First-principles data

formula  symmetry  functional  energy separation between the two highest valence bands [eV]
orthorhombic RbAgAc2F8  Pmmm, No. 47  DFT (r2SCAN)  0.00
Y2AtCl2  C2/m  r2SCAN+rVV10  0.16
orthorhombic Li3GaAs2  Ibam, No. 72  DFT (r2SCAN)  0.01
CsRhP2S7  C2  r2SCAN+rVV10  0.16
AgAlTe2  I-42d  r2SCAN+rVV10  0.12
monoclinic PbMgSn2Cl8  P2/m, No. 10  r2SCAN+rVV10  0.34
cubic LiCa4B3N6  Im-3m, No. 229  DFT (r2SCAN)  0.00
trigonal KFeInH6  P312, No. 149  DFT (r2SCAN)  0.05
cubic perovskite CsCdBr3  -  r2SCAN+rVV10  0.00
tetragonal Cu2BeSiTe4  I-42m, No. 121  r2SCAN+rVV10  0.00
trigonal silver fulminate (AgCNO)  -  DFT (r2SCAN)  0.00
Ag3Sn2Ge3P6  I-43m  DFT (r2SCAN)  1.15
Rb3Hg2Cl2F5  I4/mmm  DFT (r2SCAN)  0.24
trigonal TlSrScBr6  P-31c, No. 163  r2SCAN+rVV10  0.40
rhombohedral Tl2Zr(BO3)2  R-3m, No. 166  r2SCAN+rVV10  0.32
monoclinic CdZn2Te3  Cc, No. 9  r2SCAN+rVV10  0.00
orthorhombic BaYAuSeS2  Cmcm, No. 63  r2SCAN+rVV10  0.00
monoclinic CaAl2SiO6  P2/c, No. 13  DFT (r2SCAN)  0.04
SmF3  Pnma  DFT (r2SCAN)  0.00
CsNaSe  P4/nmm  r2SCAN+rVV10  0.00
C12H17NO2S4  P-1  r2SCAN+rVV10  0.00
Li2Pb3Br8  C2/m  r2SCAN+rVV10  0.07
monoclinic Na2LaBiO4  P2/m, No. 10  DFT (r2SCAN)  1.18
orthorhombic BaS3  Aea2, No. 41  r2SCAN+rVV10  0.84